1. Ge3Si2C [P3m1], neutral C vacancy, 24-atom cell: r2SCAN density of states within about 0.4 eV of the Fermi energy 0.138 states/eV per atom